First-principles data

Compound; Space group; Case; Theory; Remark; Result
ZrNb₂MoN₄; P3m1; -; r2SCAN; -; "lattice constant a 2.991 Å; lattice constant c 11.15 Å"
SrRuIrGa2; I-4m2; neutral Ir-on-Ga antisite, 25-atom cell, from the pure elements; HSE06; doubtful: it includes the strain energy of another functional's geometry; defect formation energy 1.7 eV